Calculated properties

With r²SCAN, we obtain for Mg2Cd2S3Se (P4/mmm) a K0 of 79 GPa. Calculations on La3YSb4 (Cmmm) with PET-OMat-S (machine-learned potential) yield a K0 of 51 GPa. With r²SCAN, we obtain for Sr2NiSbO6 (Fm-3m) a K0 of 168 GPa. Calculations on V2Au3 (P4/nmm) with r²SCAN (remark: doubtful) yield a K0 of 146 GPa. With PBEsol, we obtain for Y2Mo2Ge2C (C2/m) a K0 of 140 GPa. With MACE-MPA-0 (machine-learned potential), we obtain for La2AgSi3 (P-6m2) a K0 of 75 GPa. Calculations on HfWC (P31m) with PET-OMAD-S (machine-learned potential) yield a K0 of 243 GPa. Calculations on Fe8Pt6CoPd (P-1) with EAM (force field) yield a K0 of 199 GPa. With MACE-MPA-0 (machine-learned potential), we obtain for In5P4Sb (Imm2) a K0 of 60 GPa. Calculations on Ca2RuAlO6 (Fm-3m) with r²SCAN (remark: not the ground state) yield a K0 of 193 GPa. With PET-OMat-S (machine-learned potential), we obtain for Pd2Cu3Ga8 (Cmmm) (remark: doubtful: it relaxed to a cell whose proportions differ from the given one's by over 8%) a K0 of 82 GPa. Calculations on Ru5Rh3Pt2 (P3m1) with PBEsol yield a K0 of 314 GPa.